Calculated properties

## Cl diffusion along the Σ19 (331)[1-10] symmetric tilt grain boundary in fcc Cu
r2SCAN meta-GGA results
remark: this method missed its lab check
segregation energy from its most stable site in bulk Cu (negative if bound): -1.02 eV